Simulation summary

| Crystal | Symmetry | Theory | E_f [eV atom⁻¹] |
|---|---|---|---|
| KEuTiO₄ | P4/nmm | r²SCAN | -3.0 |